## Zr$_6$FeAl$_2$ (No. 189), $\mathrm{Va_{Al}}$[0] center, 27-atom simulation cell, with respect to the elemental phases
revTPSS results
remark: doubtful: it includes the strain energy of another functional's geometry
formation energy: 2.9 eV

## InGa$_3$TeSe$_2$S (No. 6)
PET-MAD-S 1.6+D3(BJ) (machine-learned potential) results
shear modulus (Hill average): 17.91 GPa
Young's modulus (Hill average): 45.00 GPa
highest zone-centre vibration of the computed cell: 311.9 cm⁻¹
energy of mixing from Ga4TeSe2S and In4TeSe2S in the P2/m structure: 19.41 meV/atom
Poisson's ratio (Hill average): 0.256

## Cd$_5$S$_3$Se$_2$ (No. 44)
HSE06 results
lattice constant a: 4.233 Å
lattice constant b: 21.20 Å
lattice constant c: 5.980 Å

## Rb$_2$LiCrI$_6$(10$\bar{1}$0) slab (No. 164), 13.6 Å slab
LDA results
net magnetic moment: 0.3 μB/atom